Computed values

Q: What does HSE06 give for Cu<sub>2</sub>As<sub>3</sub>P (space group Pc, no. 7)?
A: The calculated VBM–CBM gap is 1.2 eV.

Task: estimate the PBE result for potassium silver arsenide (KAg<sub>2</sub>As<sub>4</sub>) (space group I4/mmm, no. 139).
Answer: ΔE<sub>f</sub> -0.1 eV per atom

Task: estimate the strained cells' stresses (r2SCAN+rVV10) result for lithium scandium telluride (LiScTe<sub>2</sub>) (space group R-3m, no. 166) (temperature: 600, bands: hse06, carriers: electrons, doping: 19).
Answer: P-wave modulus (AMSET input) 74 GPa

Q: What does HSE06 give for β-AgGaO<sub>2</sub>?
A: The calculated direct band gap is 1.94 eV.
In the lab, it shows a band gap of 2.1 eV (β).

Task: estimate the r2SCAN+rVV10 result for molybdenum lead sulfide (MoPb<sub>12</sub>S<sub>2</sub>) (space group R3m, no. 160).
Answer: density 10.55 g/cc, energy of cohesion 3.45 eV per atom and total DOS at the Fermi energy 0.485 per eV per atom

Task: estimate the r²SCAN result for Sr<sub>2</sub>Mg<sub>17</sub> intermetallic (space group R-3m, no. 166).
Answer: planar-surface α<sub>s</sub> 19 %, Q<sub>LSP</sub> (−ε′/ε″) at 350 nm 2.99, optical reflectance for 350 nm light 82 %, visible light transmission (VLT) at 10 nm film thickness 24 %, polarization contrast in reflectance at 350 nm 2 points and second-highest principal plasma energy divided by the highest 0.93

Task: estimate the r²SCAN result for sodium lutetium tungsten oxide (Na<sub>5</sub>LuW<sub>4</sub>O<sub>16</sub>) (space group C2/m, no. 12).
Answer: net spin moment 0.0 μ_B/atom

Task: estimate the r²SCAN result for Ca<sub>2</sub>MgPN (space group Ima2, no. 46).
Answer: ε<sub>∞</sub> 7.07, lowest zone-centre optical mode frequency 32 cm-1, max. Gamma-point phonon frequency (incl. LO/TO splitting) 547 cm-1 and mean wavenumber of the polar vibrational modes 125 cm-1

Q: What does r2SCAN+rVV10 give for MoTeSe2 (space group P-6m2)?
A: The maximum plasma frequency over all directions is 6.32 eV and the average in-plane plasma frequency is 6.32 eV.

Q: What does r2SCAN+rVV10 give for KNaCd₂P₂ (space group Pmma)?
A: The ΔE<sub>f</sub> is -0.4 eV per atom.

Task: estimate the r²SCAN result for magnesium molybdenum nitride (MgMo<sub>2</sub>N<sub>3</sub>) (space group R-3m, no. 166).
Answer: density 7.31 g/cc, energy of cohesion 5.35 eV per atom and total DOS at the Fermi energy 0.194 per eV per atom

Q: What does r2SCAN+rVV10 give for lanthanum iodide (LaI<sub>3</sub>) (space group Cmcm, no. 63)?
A: The net spin moment is 0.0 μ_B/atom.

Task: estimate the r²SCAN result for KHgAs (space group P63/mmc).
Answer: net spin moment 0.0 μ_B/atom

Q: What does r²SCAN give for MgZnWN3 (space group Cc) (remark: the magnetic order is undecided)?
A: The highest magnetic moment on any atom is 0.14 μ_B, the μ_0M_s is 0.07 T, the modulus of the electron spin polarization P(E<sub>F</sub>) is 50 % and the energy advantage of parallel spin alignment over the best alternative arrangement is 0.5 meV per magnetic atom.

Task: estimate the r2SCAN, from the Fermi surface result for Nb<sub>2</sub>Al intermetallic (space group P-3m1, no. 164).
Answer: mean plasma frequency 4.85 eV

Q: What does HSE06+D3 give for InSbS<sub>3</sub> (space group Pnma, no. 62)?
A: The calculated VBM–CBM gap is 2.0 eV.

Q: What does r2SCAN+rVV10 give for cesium chromium tin bromide (Cs<sub>2</sub>CrSnBr<sub>6</sub>) (space group P4/mmm, no. 123)?
A: The calculated VBM–CBM gap is 0.0 eV.

Task: estimate the optB86b-vdW result for GeBrCl (space group Pc, no. 7).
Answer: density 3.70 g/cc

Task: estimate the r²SCAN result for Ti<sub>3</sub>Pt<sub>5</sub> intermetallic (space group Ibam, no. 72).
Answer: net spin moment 0.0 μ_B/atom

Task: estimate the r²SCAN result for sodium tin oxide (Na<sub>2</sub>Sn<sub>2</sub>O<sub>3</sub>) (space group P1, no. 1).
Answer: calculated VBM–CBM gap 1.9 eV

Task: estimate the r²SCAN result for 2H-SrNiO<sub>3</sub>.
Answer: calculated direct band gap 1.85 eV

Q: What does r2SCAN+D4 give for Al₂BiTe₂ (space group P3̄m1, No. 164) (temperature: 300)?
A: The largest principal value of the lattice thermal conductivity tensor at 300 K from r²SCAN with van der Waals interactions is 6.6 W m⁻¹ K⁻¹, the worst-direction phonon thermal conductivity k<sub>ph</sub> at 300 K (Boltzmann transport, r2SCAN) is 0.20 W m⁻¹ K⁻¹, the κ<sub>L</sub>,max/κ<sub>L</sub>,min (r2SCAN+vdW, 300 K) is 32.5, the r2SCAN-BTE orientationally averaged lattice thermal conductivity at 300 K in the isotopically pure limit is 4.79 W m⁻¹ K⁻¹, the mean relative phonon linewidth at 300 K (BTE, r2SCAN) is 1.1 % and the thermal-conductivity-weighted median phonon mean free path at 300 K from r2SCAN BTE calculations is 32.6 nm.

Task: estimate the r²SCAN result for TlPb6S7 (space group P-1).
Answer: calculated VBM–CBM gap 0.2 eV

Task: estimate the r²SCAN result for half-Heusler ThPtSn.
Answer: ε<sub>∞</sub> (r2SCAN) 21.94

Task: estimate the r²SCAN result for TaMo (space group P4/nmm).
Answer: density 13.79 g/cc, energy above the convex hull of competing phases 15 meV/atom, energy of cohesion 6.98 eV per atom and total DOS at the Fermi energy 0.66 per eV per atom

Task: estimate the r2SCAN with independent particles and HSE06's gap, where absorption reaches 1 per μm result for CsF3 (space group Cmcm).
Answer: absorption onset (α = 1 μm⁻¹) 4.24 eV

Q: What does r²SCAN give for Ac<sub>2</sub>Pd<sub>5</sub>Ag intermetallic (space group I4/mmm, no. 139)?
A: The net spin moment is 0.0 μ_B/atom.

Q: What does r²SCAN give for potassium sodium rhodium hydride (KNaRhH<sub>5</sub>) (space group Pmmm, no. 47)?
A: The volume is 13 Å³/atom.

Task: estimate the r2SCAN+rVV10 result for Li<sub>2</sub>CaTeI<sub>2</sub> (space group R3m, no. 160).
Answer: volume 32 Å³/atom

Q: What does an independent-particle absorption spectrum (r2SCAN+rVV10, shifted to HSE06's gap) give for GaSbO<sub>4</sub> (space group P2<sub>1</sub>/c, no. 14)?
A: The optical anisotropy Δn (589 nm) is 0.088, the refractive index n (λ = 589 nm) is 1.97 and the calculated optical absorption edge minus bandgap is 0.68 eV.

Q: What does DD-r2SCANH with spin-orbit coupling give for Rh<sub>2</sub>O<sub>3</sub>(II)?
A: The DD-r²SCANH direct–fundamental gap difference E<sub>g</sub>,dir − E<sub>g</sub> is 0.00 eV.

Q: What does r²SCAN give for potassium tantalum tungsten oxide (K<sub>2</sub>Ta<sub>2</sub>WO<sub>9</sub>) (space group P3, no. 143)?
A: The density is 6.77 g/cc, the energy above the convex hull of competing phases is 31 meV/atom and the energy of cohesion is 6.40 eV per atom.